formula	system	method	remark	d(Br–Zn) of the new bond in the product [Å]
fluorinated (10-10)-oriented wurtzite ZnO, fluorine areal density 11.9×10¹⁴ cm⁻²	ligand transfer F* + SiBr4 → Br* + SiFBr3, which hands Br to a top Zn atom (originally bonded to 4 F and 1 O), 1.34 nm² cell	r2SCAN+rVV10	the surface is metastable, as it has a lower form	2.42